Ni₁₇MgY (space group R3m)
functional: r²SCAN
average atomic basin volume of yttrium from Bader analysis: 13.7 Å³
average atomic basin volume of magnesium from Bader analysis: 6.0 Å³
average atomic basin volume of nickel from Bader analysis: 12.3 Å³

La₃As₅O₁₂ (space group I4̄3m)
functional: r²SCAN
average atomic basin volume of lanthanum from Bader analysis: 18.4 Å³
average atomic basin volume of arsenic from Bader analysis: 19.4 Å³
average atomic basin volume of oxygen from Bader analysis: 14.4 Å³

C₁₃H₉N₃O₄Se (space group P1̄)
functional: r2SCAN+rVV10
average atomic basin volume of carbon from Bader analysis: 9.6 Å³
average atomic basin volume of hydrogen from Bader analysis: 5.4 Å³
average atomic basin volume of oxygen from Bader analysis: 17.2 Å³
average atomic basin volume of nitrogen from Bader analysis: 12.7 Å³
average atomic basin volume of selenium from Bader analysis: 23.1 Å³

Cd₂PCl₂ (space group P2₁/c)
functional: r²SCAN
average atomic basin volume of cadmium from Bader analysis: 20.4 Å³
average atomic basin volume of phosphorus from Bader analysis: 24.1 Å³
average atomic basin volume of chlorine from Bader analysis: 28.4 Å³